Relaxed structures from a DFT study of Cr on Al's site in InAlP2 (P-4m2)

They can include metastable forms and reference structures, such as a clean host or a free molecule. Learned potentials proposed many of the starting structures, and made any amorphous part.

A periodic cell (Al11CrIn12P24, charge +3), relaxed in r2SCAN:
48
Lattice="-4.0164 -8.0328 -5.6938 4.0164 -8.0328 5.6938 -8.0328 4.0164 5.6938" pbc="T T T"
P -3.888 -6.031 -4.003
Al -6.065 -6.011 -2.79
Cr -2.019 -6.027 -2.834
P -2.012 -7.94 -1.667
P -2.021 -4.133 -1.656
P -6.026 -8.043 -1.577
P -2.016 -12.059 -1.536
P -6.025 -3.983 -1.542
In -4.057 -8.024 0.004
In -8.055 -4.059 -0.011
In -4.057 -4.044 0.035
P -3.992 -10.035 1.525
P -4.029 -2.007 1.529
P -0.013 -10.038 1.559
P -8.035 -6.027 1.559
P -4.008 -6.043 1.553
P -0.018 -6.04 1.566
P -0.033 -2.026 1.555
P -8.187 -1.993 1.69
Al -6.007 -10.022 2.812
Al -10.05 -6.069 2.807
Al -6.02 -6.029 2.838
Al -2.023 -10.019 2.85
Al -2.025 -6.03 2.871
Al -5.993 -2.012 2.882
Al -2.042 -2.029 2.855
P -6.006 -12.02 4.122
P -6.011 -8.042 4.134
P -6.027 -4.03 4.123
P -2.016 -4.024 4.141
P -6.024 0.015 4.12
P -2.004 -8.043 4.166
P 2.008 -8.021 4.162
In -8.006 -7.985 5.657
In -4.022 -7.967 5.671
In 0 -8.015 5.709
In -7.997 -3.996 5.687
In -4.013 -3.999 5.685
In -0.017 -4.016 5.694
In -7.99 -0.033 5.697
In -4.016 -0.009 5.681
In -7.999 3.964 5.663
P 0.026 -6.01 7.245
P -4.015 -2.002 7.243
P -4.001 -6.014 7.272
Al -6.019 -5.979 8.51
Al -1.974 -6.01 8.54
Al -6.014 -2.007 8.53

A periodic cell (Al11CrIn12P24, charge +3, atomic moments summing to 1.8 μB), relaxed in r2SCAN with forces of up to 0.15 eV/Å left:
48
Lattice="-4.0164 -8.0328 -5.6938 4.0164 -8.0328 5.6938 -8.0328 4.0164 5.6938" pbc="T T T"
Al -6.024 -6.02 -2.799
Cr -2.014 -6.025 -2.839
P -2.014 -7.988 -1.627
P -2.015 -4.063 -1.62
P -2 -12.058 -1.546
P -6.044 -8.045 -1.549
P -6.035 -3.993 -1.53
In -4.033 -8.023 -0.035
In -8.059 -4.035 -0.009
In -4.026 -4.032 -0.015
P -0.001 -10.032 1.549
P 0.068 -14.048 1.64
P -3.997 -10.034 1.559
P -8.037 -6.022 1.556
P -4.014 -6.032 1.572
P -0.008 -6.032 1.559
P -8.114 -1.995 1.644
P -4.028 -2.01 1.567
P -0.018 -2.018 1.556
Al -6.027 -10.031 2.83
Al -1.992 -10.033 2.848
Al -10.049 -6.051 2.821
Al -6.035 -6.03 2.846
Al -2.004 -6.034 2.856
Al -6.023 -2.008 2.887
Al -2.012 -2.018 2.852
P -6.015 -12.031 4.128
P -6.02 -8.038 4.131
P -6.023 -4.029 4.133
P -2.018 -4.024 4.145
P -6.021 0.012 4.137
P -2.012 -8.044 4.164
P 2.017 -8.027 4.153
In -8.014 -8.008 5.67
In -4.034 -7.995 5.673
In 0.008 -8.026 5.671
In -8.021 -4 5.674
In -4.02 -4.008 5.682
In 0 -4.013 5.653
In -8.024 -0.018 5.684
In -4.028 -0.009 5.691
In -8.011 3.991 5.673
P -4.019 -2.009 7.25
P -4.004 -6.018 7.258
P 0.023 -6.015 7.272
Al -6.021 -6.002 8.519
Al -1.998 -6.016 8.55
Al -6.025 -2.012 8.535

A periodic cell (Al11CrIn12P24, charge +1, atomic moments summing to 1.9 μB), relaxed in r2SCAN:
48
Lattice="-4.0164 -8.0328 -5.6938 4.0164 -8.0328 5.6938 -8.0328 4.0164 5.6938" pbc="T T T"
Al -6.035 -6.02 -2.814
Cr -2.01 -6.025 -2.844
P -6.035 -8.043 -1.562
P -2.023 -7.998 -1.608
P -2.018 -4.049 -1.608
P -2.006 -12.052 -1.545
P -6.033 -4.001 -1.542
In -4.039 -8.027 -0.001
In -12.029 -4.029 -0.005
In -8.046 -4.027 0.011
In -4.032 -4.029 0.008
P -4.006 -10.036 1.541
P -0.014 -10.026 1.546
P -4.014 -6.03 1.549
P -4.028 -2.013 1.543
P -0.023 -2.019 1.543
P 0.044 -14.049 1.601
P -8.029 -6.03 1.554
P -0.011 -6.028 1.556
P -8.084 -2.001 1.603
Al -6.017 -10.033 2.838
Al -10.047 -6.046 2.812
Al -6.021 -6.029 2.846
Al -2.024 -2.02 2.849
Al -2.015 -10.032 2.852
Al -2.017 -6.032 2.859
Al -6.017 -2.013 2.873
P -6.015 -12.039 4.137
P -6.018 -8.035 4.142
P -6.019 -4.026 4.138
P -2.01 -4.022 4.138
P -6.018 0.005 4.137
P -2.011 -8.04 4.157
P 2.011 -8.029 4.153
In -8.017 -8.013 5.688
In -4.025 -8.007 5.701
In 0.001 -8.028 5.701
In -8.024 -3.999 5.679
In -4.009 -4.009 5.694
In -0.004 -4.014 5.693
In -8.023 -0.018 5.684
In -4.015 -0.006 5.699
P 0.017 -6.017 7.244
P -4.014 -2.007 7.25
P -3.999 -6.011 7.252
Al -6.019 -6 8.507
Al -1.989 -6.02 8.545
Al -6.022 -2.01 8.529

A periodic cell (Al11CrIn12P24, charge -1, atomic moments summing to 3.2 μB), relaxed in r2SCAN:
48
Lattice="-4.0164 -8.0328 -5.6938 4.0164 -8.0328 5.6938 -8.0328 4.0164 5.6938" pbc="T T T"
In -4.039 -7.995 -5.64
Al -6.096 -6.019 -2.852
P -2.008 -12.086 -1.55
P -2.014 -8.108 -1.621
P -6.035 -8.041 -1.567
P -6.058 -4.012 -1.551
P -2.023 -3.942 -1.625
In -3.988 -8.046 -0.052
In -3.996 -4.011 -0.054
In -0.015 -12.07 0.046
In -8.015 -8.036 0.011
In -8.018 -3.987 0.068
P -4.037 -10.036 1.548
P -0.02 -10.014 1.546
P -4.005 -6.03 1.515
P -0.007 -6.027 1.5
P -3.965 -2.011 1.529
P 0.021 -2.029 1.537
P -0.088 -14.046 1.615
P -8.006 -6.043 1.569
P -7.951 -2.002 1.621
Al -2.026 -10.04 2.844
Al -2.001 -6.031 2.816
Al 1.99 -6.026 2.825
Cr -10.044 -2.009 2.831
Al -5.947 -2.008 2.834
Al -1.975 -2.012 2.83
Al -6.026 -10.039 2.881
Al 1.982 -9.979 2.854
Al -10.029 -6.083 2.85
Al -5.992 -6.042 2.856
P -2.024 -8.027 4.135
P 2.001 -7.992 4.149
P -5.99 -4.022 4.134
P -2 -4.024 4.122
P -6.002 -0.004 4.149
P -6.028 -12.032 4.198
P -6.016 -8.038 4.186
In -8.059 -4.03 5.627
In -8.072 0.01 5.63
In -0.013 -8.022 5.691
In -3.995 -4.019 5.698
In -0.002 -4.019 5.694
In -3.997 -8.05 5.758
P -4.028 -6 7.269
P -0.066 -6.017 7.254
P -4.01 -2.011 7.257
Al -2.038 -6.007 8.584

A periodic cell (Al11CrIn12P24, charge -3), relaxed in r2SCAN with forces of up to 0.20 eV/Å left:
48
Lattice="-4.0164 -8.0328 -5.6938 4.0164 -8.0328 5.6938 -8.0328 4.0164 5.6938" pbc="T T T"
Al -6.054 -6.043 -2.887
Al -2.002 -9.96 -2.815
P -1.979 -7.826 -1.739
P -2 -4.241 -1.74
P -2.025 -12.029 -1.569
P -6.026 -8.037 -1.557
P -6.033 -4.052 -1.576
In -3.905 -8.055 -0.093
In -0.086 -8.033 -0.07
In -3.92 -4.048 -0.091
In -0.097 -4.002 -0.079
In -0.047 -16.016 0.048
In -0.051 -12.103 0.041
In -8.023 -8.033 0.012
In -7.997 -3.999 0.036
P -0.027 -10.038 1.533
P -4.01 -6.051 1.535
P 0.001 -6.018 1.528
P -3.953 -2.039 1.54
P 0.024 -2.011 1.544
P -0.003 -14.055 1.64
P -4.046 -10.053 1.56
P -8.011 -6.041 1.57
P -7.971 -2.036 1.636
Cr -10 -2.024 2.612
Al -2.026 -10.078 2.836
Al -2.006 -6.037 2.823
Al -5.952 -2.026 2.824
Al -1.97 -2 2.838
Al -6.03 -10.063 2.886
Al 1.964 -10.136 2.881
Al -5.988 -6.049 2.86
Al 1.975 -6.033 2.851
P -2.027 -8.054 4.126
P 1.989 -8.066 4.126
P -6.008 -4.026 4.139
P -2.013 -4.024 4.136
P -6.014 -0.023 4.147
P -6.041 -12.071 4.179
P -6.034 -8.053 4.176
In -0.015 -8.062 5.692
In -4.024 -4.04 5.712
In -0.005 -4.027 5.699
In -4.008 -8.091 5.752
P -0.063 -6.041 7.243
P -4.046 -6.034 7.265
P -4.023 -2.019 7.268
Al -2.045 -6.038 8.571

A periodic cell (Al11CrIn12P24, charge -3, atomic moments summing to 3.4 μB), relaxed in r2SCAN:
48
Lattice="-4.0164 -8.0328 -5.6938 4.0164 -8.0328 5.6938 -8.0328 4.0164 5.6938" pbc="T T T"
Al -6.03 -6.026 -2.889
Al -2.011 -10.032 -2.813
P -2.027 -12.062 -1.577
P -6.018 -4.035 -1.576
P -2.004 -3.977 -1.554
P -2.004 -8.071 -1.549
P -6.021 -8.021 -1.548
In -0.035 -16.022 0.018
In -0.03 -12.092 0.013
In -0.04 -8.06 -0.013
In -8.023 -8.02 0.008
In -3.97 -8.049 -0.014
In -7.996 -3.977 0.021
In -3.98 -3.989 -0.026
In -0.044 -3.976 -0.014
P -0.047 -14.057 1.546
P -4.02 -6.018 1.536
P -0.008 -6.015 1.524
P 0.005 -10.058 1.554
P -4.032 -10.05 1.575
P -8.029 -6.019 1.566
P -7.971 -2.01 1.556
P -3.993 -1.993 1.569
P 0.014 -1.985 1.566
Al -2.001 -10.057 2.841
Al -2.006 -6.024 2.817
Al 1.986 -6.024 2.827
Cr -10.036 -2.009 2.831
Al -6.007 -2.002 2.829
Al -6.025 -10.049 2.879
Al 1.992 -10.049 2.876
Al -6.013 -6.029 2.853
Al -1.987 -1.99 2.852
P -2.005 -8.027 4.103
P 1.99 -8.019 4.113
P -6.02 -4.016 4.144
P -2.012 -4.016 4.126
P -6.029 -12.052 4.169
P -6.021 -8.034 4.159
P -6.024 0.001 4.154
In -3.987 -8.078 5.716
In -0.01 -8.034 5.685
In -4.014 -4.026 5.698
In -0.003 -4.016 5.696
P -0.04 -6.025 7.248
P -4.027 -6.028 7.253
P -4.011 -2.008 7.255
Al -2.03 -6.021 8.562

A periodic cell (Al11CrIn12P24, charge -2, atomic moments summing to 3.6 μB), relaxed in r2SCAN:
48
Lattice="-4.0164 -8.0328 -5.6938 4.0164 -8.0328 5.6938 -8.0328 4.0164 5.6938" pbc="T T T"
Al -6.034 -6.025 -2.889
Al -2.004 -10.032 -2.81
P -2.023 -12.062 -1.575
P -2.003 -8.068 -1.555
P -6.022 -4.034 -1.567
P -2.006 -3.978 -1.559
P -6.02 -8.024 -1.549
In -0.035 -16.023 0.025
In -0.03 -12.09 0.021
In -0.037 -8.06 -0.022
In -8.023 -8.019 0.005
In -3.969 -8.047 -0.021
In -8.002 -3.977 0.027
In -3.976 -3.99 -0.03
In -0.043 -3.978 -0.021
P -0.056 -14.056 1.547
P -4.01 -6.018 1.535
P -0.005 -6.018 1.516
P -4.035 -10.051 1.569
P 0 -10.053 1.553
P -8.024 -6.022 1.566
P -7.973 -2.009 1.558
P -3.985 -1.993 1.566
P 0.025 -1.99 1.561
Al -2.004 -10.059 2.842
Al -1.997 -6.024 2.82
Al 1.982 -6.025 2.833
Cr -10.042 -2.008 2.825
Al -6.007 -2 2.82
Al -1.977 -1.992 2.844
Al -6.032 -10.049 2.877
Al 1.986 -10.047 2.881
Al -6.008 -6.03 2.852
P -2.005 -8.028 4.113
P 1.99 -8.018 4.117
P -6.016 -4.013 4.14
P -2.005 -4.015 4.132
P -6.034 -12.05 4.173
P -6.025 -8.036 4.162
P -6.022 -0.001 4.154
In -3.994 -8.075 5.723
In -0.005 -8.032 5.688
In -4.015 -4.027 5.698
In 0.004 -4.021 5.697
P -4.035 -6.025 7.254
P -0.047 -6.026 7.253
P -4.019 -2.008 7.251
Al -2.038 -6.02 8.563

A periodic cell (Al11CrIn12P24, atomic moments summing to 2.6 μB), relaxed in r2SCAN:
48
Lattice="-4.0164 -8.0328 -5.6938 4.0164 -8.0328 5.6938 -8.0328 4.0164 5.6938" pbc="T T T"
In -4.032 -8.023 -5.671
Al -6.114 -6.026 -2.828
P -6.045 -8.046 -1.558
P -2.018 -7.987 -1.612
P -2.015 -4.061 -1.611
P -2.011 -12.05 -1.547
P -6.051 -4.008 -1.548
In -0.009 -12.056 0.023
In -8.024 -8.032 0.025
In -4.015 -8.025 -0.032
In -8.028 -3.997 0.044
In -4.012 -4.036 -0.031
P -4.028 -10.029 1.54
P -0.023 -10.022 1.541
P -4.01 -6.032 1.542
P -0.002 -6.03 1.536
P -3.964 -2.019 1.522
P 0.012 -2.029 1.536
P -0.095 -14.054 1.614
P -8.011 -6.025 1.571
P -7.946 -1.993 1.624
Cr -10.045 -2.008 2.715
Al -2.027 -10.039 2.843
Al 1.989 -10.04 2.833
Al -10.033 -6.025 2.834
Al -2.006 -6.029 2.841
Al 2 -6.026 2.838
Al -1.984 -2.017 2.838
Al -6.021 -10.032 2.865
Al -6.002 -6.031 2.863
Al -5.93 -2.009 2.853
P -2.015 -8.037 4.141
P 2 -8.032 4.144
P -5.995 -4.018 4.144
P -2.004 -4.021 4.134
P -5.997 0 4.148
P -6.026 -12.03 4.177
P -6.017 -8.036 4.176
In -8.04 -4.007 5.65
In -4 -8.027 5.728
In -0.008 -8.027 5.696
In -3.999 -4.012 5.706
In -0.006 -4.016 5.698
In -8.04 -0.017 5.655
P -0.057 -6.02 7.248
P -4.024 -6.008 7.266
P -4.012 -2.007 7.265
Al -2.029 -6.012 8.574

A periodic cell (Al11CrIn12P24, charge +2, atomic moments summing to 1.3 μB), relaxed in r2SCAN with forces of up to 0.14 eV/Å left:
48
Lattice="-4.0164 -8.0328 -5.6938 4.0164 -8.0328 5.6938 -8.0328 4.0164 5.6938" pbc="T T T"
Al -6.043 -6.024 -2.804
Cr -2.017 -6.025 -2.844
P -6.032 -8.043 -1.553
P -2.025 -7.986 -1.623
P -2.023 -4.063 -1.615
P -2.01 -12.056 -1.547
P -6.026 -3.996 -1.536
In -4.037 -8.021 0.001
In -8.05 -4.035 -0.013
In -4.031 -4.032 0.018
P -3.996 -10.037 1.536
P -0.008 -10.032 1.547
P -4.023 -2.01 1.547
P 0.059 -14.049 1.633
P -8.035 -6.021 1.561
P -4.016 -6.031 1.556
P -0.014 -6.031 1.56
P -8.109 -1.995 1.645
P -0.024 -2.018 1.553
Al -6.009 -10.029 2.825
Al -2.01 -10.034 2.847
Al -10.053 -6.047 2.821
Al -6.02 -6.027 2.844
Al -2.022 -6.031 2.86
Al -6.003 -2.01 2.882
Al -2.026 -2.018 2.854
P -6.015 -12.032 4.125
P -6.022 -8.036 4.131
P -6.023 -4.027 4.137
P -2.004 -4.023 4.142
P -6.02 0.012 4.134
P -2 -8.046 4.16
P 2.008 -8.03 4.152
In -8.02 -8.01 5.669
In -4.025 -7.996 5.669
In 0.007 -8.027 5.705
In -8.027 -3.998 5.674
In -4.008 -4.008 5.68
In 0 -4.016 5.691
In -8.027 -0.018 5.681
In -4.018 -0.008 5.689
In -8.015 3.993 5.671
P 0.024 -6.016 7.247
P -4.002 -6.019 7.261
P -4.018 -2.008 7.253
Al -6.024 -6.005 8.518
Al -1.979 -6.018 8.541
Al -6.027 -2.012 8.536

A periodic cell (Al23CrIn24P48, charge +1, atomic moments summing to 2 μB), relaxed in r2SCAN:
96
Lattice="0 8.0328 11.3876 8.0328 -12.0491 0 8.0328 12.0491 0" pbc="T T T"
In 4 -0.009 0
In 8.034 0.003 0.001
In 12.046 0.004 0.001
In 8.035 4.017 0.004
In 12.043 4.018 0.008
P 8.027 -6.026 1.548
P 4.019 -2.008 1.548
P 8.03 -2.009 1.546
P 12.049 -2.009 1.545
P 4.023 6.024 1.545
P 8.024 10.046 1.544
P 8.079 -10.038 1.59
P 3.956 2.011 1.601
P 8.02 2.01 1.554
P 12.055 2.009 1.554
P 8.03 6.026 1.55
P 12.047 6.027 1.553
Al 6.018 -6.018 2.848
Al 10.042 -6.011 2.818
Al 6.027 -2.012 2.846
Al 10.038 -2.012 2.836
Al 6.027 6.031 2.848
Al 10.037 6.034 2.844
Al 6.016 10.038 2.846
Al 10.037 10.034 2.819
Cr 1.995 2.015 2.874
Al 6.024 2.011 2.869
Al 10.036 2.012 2.85
Al 14.047 2.01 2.869
P 6.025 -4.015 4.144
P 10.042 -4.024 4.137
P 2.006 0.032 4.11
P 6.028 -0.003 4.14
P 10.041 -0.005 4.133
P 14.053 -0.003 4.142
P 2.012 3.993 4.116
P 6.028 4.023 4.146
P 10.042 4.026 4.142
P 14.056 4.023 4.143
P 6.025 8.035 4.143
P 10.04 8.047 4.142
In 8.034 -4.013 5.687
In 4.03 0.012 5.691
In 8.042 0.004 5.693
In 12.038 0.003 5.694
In 4.034 4.006 5.702
In 8.04 4.02 5.702
In 12.044 4.017 5.7
In 16.051 4.006 5.696
In 4.015 8.037 5.687
In 8.031 8.033 5.691
In 12.049 8.032 5.691
In 8.015 12.059 5.697
P 8.037 -6.025 7.233
P 8.03 -2.007 7.237
P 8.03 2.007 7.244
P 12.048 2.007 7.244
P 4.01 6.027 7.235
P 8.029 6.032 7.247
P 12.049 6.028 7.245
P 4.016 10.041 7.239
P 8.035 10.041 7.239
P 12.042 10.047 7.232
P 4.014 2.004 7.251
P 8.031 14.056 7.251
Al 6.025 -2 8.534
Al 10.038 -2.007 8.527
Al 10.039 2.014 8.536
Al 2.006 6.018 8.534
Al 6.017 6.025 8.542
Al 10.038 6.03 8.541
Al 14.058 6.022 8.539
Al 6.019 10.044 8.537
Al 10.039 10.046 8.541
Al 6.014 14.056 8.548
Al 10.037 14.057 8.549
Al 6.031 2.008 8.55
P 6.025 -0.007 9.85
P 10.041 -0.004 9.829
P 2.009 4.019 9.834
P 6.022 4.018 9.837
P 10.04 4.018 9.832
P 14.06 4.016 9.837
P 2.009 8.037 9.827
P 6.016 8.041 9.846
P 10.041 8.039 9.835
P 14.062 8.044 9.837
P 6.022 12.041 9.847
P 10.041 12.048 9.837
In 8.048 0.014 11.384
In 4.016 4.011 11.384
In 8.033 4.022 11.38
In 12.048 4.023 11.378
In 0.014 8.027 11.381
In 4.002 12.06 11.385
In 8.033 16.06 11.383

A periodic cell (Al23CrIn24P48, charge -1, atomic moments summing to 3.2 μB), relaxed in r2SCAN:
96
Lattice="0 8.0328 11.3876 8.0328 -12.0491 0 8.0328 12.0491 0" pbc="T T T"
In 4.036 3.99 0.049
In 8.019 -8.06 0.05
In 4.027 0.03 0.054
In 8.028 12.082 0.056
P 8.031 -2 1.539
P 12.049 -2.002 1.539
P 8.069 2.015 1.54
P 12.013 2.014 1.542
P 8.035 6.019 1.543
P 12.046 6.02 1.544
P 8.03 10.021 1.55
P 7.963 -10.037 1.617
P 8.027 -6.004 1.55
P 4.018 -2.029 1.551
P 4.084 2.011 1.613
P 4.021 6.043 1.551
Al 6.019 -6.022 2.849
Al 6.026 -2.007 2.847
Al 10.039 -1.976 2.838
Al 6.074 2.011 2.833
Al 10.039 2.009 2.849
Al 14.004 2.01 2.837
Al 6.027 6.027 2.848
Al 10.039 5.994 2.845
Al 6.021 10.042 2.845
Al 10.039 -5.948 2.854
Cr 2.004 2.02 2.867
Al 10.039 9.975 2.859
P 6.028 -4.014 4.149
P 10.043 -3.953 4.15
P 2.006 -0.084 4.083
P 6.042 0.001 4.14
P 10.044 0.012 4.149
P 14.045 -0.002 4.141
P 6.04 4.02 4.142
P 14.042 4.02 4.143
P 2.01 4.116 4.084
P 6.024 8.035 4.149
P 10.042 4.003 4.151
P 10.041 7.975 4.152
In 8.066 -8.009 5.644
In 3.986 -0.009 5.64
In 3.986 4.038 5.646
In 8.063 12.039 5.647
In 8.038 -4.01 5.705
In 8.034 -0.007 5.702
In 12.054 -0.007 5.703
In 8.032 4.017 5.702
In 12.05 4.017 5.704
In 4.014 8.042 5.705
In 8.034 8.033 5.701
In 12.049 8.033 5.7
P 8.037 -6.022 7.247
P 4.01 2.012 7.198
P 4.01 6.028 7.246
P 8.028 10.046 7.242
P 12.054 10.048 7.239
P 8.039 14.066 7.199
P 8.04 -2.006 7.261
P 8.036 2.005 7.252
P 12.045 2.004 7.252
P 8.031 6.022 7.253
P 12.049 6.024 7.253
P 4.008 10.045 7.263
Al 6.023 -2.004 8.545
Al 6.006 2.004 8.519
Al 6.014 6.031 8.539
Al 10.039 6.027 8.545
Al 14.064 6.033 8.541
Al 6.024 10.04 8.546
Al 10.04 10.046 8.528
Al 6.04 14.055 8.518
Al 10.04 14.063 8.505
Al 10.039 -2.009 8.579
Al 10.04 1.992 8.563
Al 2.006 6.041 8.556
P 6.03 0.007 9.831
P 2.009 4.013 9.824
P 6.02 4.014 9.818
P 10.043 4.016 9.836
P 14.063 4.014 9.818
P 6.013 8.032 9.84
P 10.043 8.039 9.831
P 14.071 8.038 9.84
P 6.022 12.056 9.827
P 10.043 12.06 9.817
P 10.043 -0.005 9.879
P 2.01 8.037 9.878
In 4.017 4.014 11.378
In 8.023 4.019 11.378
In 12.06 4.016 11.38
In 8.027 8.044 11.378
In 12.055 8.043 11.38
In 8.033 12.05 11.372
In 12.05 12.05 11.374
In 8.033 16.063 11.378

A periodic cell (Al23CrIn24P48, charge -2, atomic moments summing to 3.6 μB), relaxed in r2SCAN:
96
Lattice="0 8.0328 11.3876 8.0328 -12.0491 0 8.0328 12.0491 0" pbc="T T T"
In 8.007 -8.073 0.025
In 8.025 -4.024 0.003
In 12.053 -4.028 0.005
In 4.032 0.037 0.035
In 16.045 0.039 0.034
In 4.037 3.979 0.028
In 8.028 8.043 0
P 8.03 -6.021 1.549
P 8.029 -2.003 1.548
P 12.044 -2.006 1.548
P 8.053 2.012 1.542
P 12.021 2.012 1.544
P 8.029 6.019 1.541
P 12.046 6.02 1.54
P 7.983 -10.038 1.557
P 4.008 -2.015 1.555
P 4.064 2.009 1.554
P 4.006 6.027 1.553
P 8.032 10.035 1.554
Al 6.023 -6.033 2.845
Al 6.014 -2.002 2.849
Al 6.022 2.009 2.806
Al 10.036 2.005 2.834
Al 14.052 2.008 2.805
Al 6.014 6.017 2.845
Al 10.036 5.995 2.841
Al 6.025 10.047 2.848
Al 10.032 -5.997 2.882
Al 10.035 -1.981 2.851
Cr 2.01 2.015 2.856
Al 10.035 10.019 2.886
P 6.022 -4.019 4.143
P 2.006 -0.065 4.132
P 6.018 0.005 4.139
P 14.062 0.005 4.138
P 6.017 4.012 4.136
P 10.038 3.997 4.141
P 14.059 4.01 4.138
P 2.005 4.092 4.13
P 6.021 8.031 4.143
P 10.038 7.981 4.143
P 10.038 -3.967 4.151
P 10.04 0.016 4.154
In 8.031 -4.017 5.706
In 3.968 -0.019 5.664
In 8.014 -0.004 5.693
In 12.066 -0.004 5.692
In 0.046 4.05 5.662
In 3.966 4.047 5.66
In 8.018 4.012 5.681
In 12.057 4.014 5.681
In 4.012 8.032 5.706
In 8.033 8.031 5.698
In 12.043 8.032 5.697
In 8.077 12.032 5.667
P 4.005 2.015 7.206
P 8.029 2.009 7.245
P 12.045 2.01 7.243
P 8.03 6.011 7.243
P 12.042 6.015 7.243
P 8.036 14.07 7.209
P 8.024 -6.014 7.269
P 8.033 -2.005 7.255
P 4.015 6.033 7.267
P 4.008 10.045 7.254
P 8.022 10.03 7.254
P 12.05 10.029 7.255
Al 6.015 -2.015 8.545
Al 5.996 2.008 8.514
Al 6.022 6.031 8.542
Al 10.035 6.019 8.54
Al 14.047 6.032 8.543
Al 6.024 10.033 8.544
Al 10.035 10.035 8.536
Al 6.042 14.058 8.514
Al 10.036 14.062 8.512
Al 10.036 -2.006 8.569
Al 10.037 1.993 8.55
Al 2.002 6.047 8.563
P 6.018 0.011 9.807
P 2.005 4.014 9.832
P 6.024 4.012 9.823
P 10.04 4.011 9.837
P 14.054 4.013 9.823
P 6.026 8.024 9.827
P 10.04 8.026 9.837
P 14.049 8.024 9.83
P 6.024 12.06 9.806
P 10.037 12.055 9.823
P 10.039 0.002 9.86
P 2.006 8.04 9.868
In 4.016 4.027 11.386
In 8.022 8.04 11.382
In 12.054 8.04 11.385
In 8.021 12.045 11.37
In 12.053 12.045 11.37

A periodic cell (Al23CrIn24P48, atomic moments summing to 2.6 μB), relaxed in r2SCAN:
96
Lattice="0 8.0328 11.3876 8.0328 -12.0491 0 8.0328 12.0491 0" pbc="T T T"
In 8.018 -8.048 0.023
In 4.031 0.011 0.017
In 16.055 0.01 0.013
In 4.035 4.003 0.016
P 8.037 -2.007 1.54
P 12.049 -2.005 1.541
P 8.065 2.008 1.542
P 12.019 2.006 1.541
P 4.024 6.023 1.545
P 8.033 6.023 1.544
P 12.045 6.026 1.546
P 8.025 10.039 1.546
P 7.959 -10.049 1.603
P 8.031 -6.025 1.553
P 4.018 -2.008 1.555
P 4.093 2.007 1.601
Cr 2.008 2.011 2.729
Al 6.017 -6.027 2.845
Al 10.044 -6.031 2.84
Al 6.033 -2.009 2.844
Al 10.042 -2.01 2.84
Al 6.091 2.009 2.848
Al 10.041 2.007 2.848
Al 13.991 2.006 2.848
Al 6.03 6.025 2.848
Al 10.037 6.027 2.845
Al 6.017 10.043 2.847
Al 10.036 10.05 2.841
P 6.03 -4.018 4.138
P 10.041 -4.021 4.138
P 2.007 0.045 4.098
P 6.048 -0.002 4.138
P 10.044 -0.003 4.144
P 14.041 0 4.143
P 2.01 3.975 4.097
P 6.048 4.017 4.141
P 10.043 4.017 4.145
P 14.038 4.013 4.139
P 6.026 8.034 4.139
P 10.041 8.04 4.141
In 8.039 -8.036 5.659
In 8.035 -4.019 5.695
In 4.014 0.015 5.654
In 8.041 -0.014 5.705
In 12.046 -0.014 5.706
In 4.014 4.013 5.658
In 8.04 4.022 5.707
In 12.045 4.019 5.705
In 4.017 8.031 5.691
In 8.031 8.034 5.691
In 12.053 8.032 5.689
In 8.039 12.054 5.663
P 8.043 -6.031 7.237
P 4.02 2.012 7.222
P 8.043 2.002 7.246
P 12.042 2.002 7.247
P 4.005 6.019 7.231
P 8.032 6.032 7.25
P 12.049 6.028 7.248
P 8.035 10.044 7.233
P 12.045 10.052 7.221
P 8.031 14.061 7.221
P 8.04 -2.019 7.255
P 4.011 10.03 7.254
Al 6.018 -2.003 8.53
Al 6.025 2.005 8.529
Al 6.012 6.019 8.532
Al 10.041 6.023 8.54
Al 14.064 6.018 8.534
Al 6.027 10.043 8.537
Al 10.042 10.05 8.529
Al 6.027 14.053 8.529
Al 10.041 14.063 8.515
Al 10.042 -2.012 8.56
Al 10.041 1.994 8.559
Al 2.009 6.025 8.55
P 6.02 0 9.835
P 2.012 4.009 9.833
P 6.024 4.012 9.828
P 10.042 4.013 9.837
P 14.06 4.01 9.829
P 6.027 8.031 9.829
P 10.044 8.036 9.819
P 14.058 8.036 9.825
P 6.036 12.05 9.835
P 10.047 12.063 9.818
P 10.04 -0.012 9.869
P 2.011 8.035 9.86
In 4.019 4.02 11.384
In 8.03 4.013 11.382
In 12.054 4.016 11.382
In 8.041 8.037 11.377
In 12.044 8.036 11.378
In 8.048 12.048 11.382
In 12.042 12.048 11.385
In 8.034 16.065 11.381

A periodic cell (Al11CrIn12P24, charge +1, net moment 2 μB), relaxed in HSE06:
48
Lattice="-4.0164 -8.0328 -5.6938 4.0164 -8.0328 5.6938 -8.0328 4.0164 5.6938" pbc="T T T"
Al -6.041 -6.021 -2.813
Cr -2.01 -6.027 -2.839
P -6.03 -8.043 -1.554
P -2.022 -8.017 -1.599
P -2.018 -4.033 -1.6
P -2.005 -12.051 -1.537
P -6.029 -4.001 -1.541
In -4.035 -8.024 0.002
In -12.03 -4.025 -0.005
In -8.044 -4.023 0.007
In -4.03 -4.03 0.008
P -4.012 -10.035 1.538
P -0.014 -10.036 1.541
P -8.027 -6.026 1.544
P -4.015 -6.028 1.548
P -0.002 -6.027 1.549
P -4.023 -2.014 1.536
P -0.02 -2.014 1.537
P 0.031 -14.049 1.595
P -8.07 -2.003 1.597
Al -6.021 -10.035 2.841
Al -10.044 -6.052 2.807
Al -6.023 -6.025 2.849
Al -2.02 -2.019 2.849
Al -2.017 -10.03 2.85
Al -2.012 -6.029 2.855
Al -6.01 -2.012 2.874
P -6.017 -12.042 4.143
P -6.019 -8.033 4.144
P -6.025 -4.022 4.148
P -2.008 -4.021 4.143
P -6.025 0.004 4.143
P -2.013 -8.037 4.159
P 2.013 -8.027 4.159
In -8.016 -8.017 5.686
In -4.027 -8.013 5.698
In 0 -8.029 5.7
In -8.028 -4.003 5.685
In -4.008 -4.01 5.694
In -0.003 -4.014 5.694
In -8.027 -0.014 5.687
In -4.016 -0.006 5.697
P -4.002 -6.017 7.244
P 0.011 -6.02 7.238
P -4.015 -2.008 7.243
Al -6.02 -5.995 8.505
Al -1.994 -6.021 8.545
Al -6.02 -2.008 8.535
